Task: estimate the HSE06 result for Cr<sub>Ga</sub> in α-Ga<sub>2</sub>O<sub>3</sub> (No. 167) (neutral defect with 3 unpaired electrons).
Answer: distance between Cr and its 3 nearest O neighbours 1.97 Å, Cr–O stretching force constant for the 3 nearest O neighbors 6.0 eV/Å², d(Cr–O) for the 4th–6th nearest O atoms 2.01 Å and Cr–O stretching force constant for the 4th to 6th nearest O atoms 4.6 eV/Å²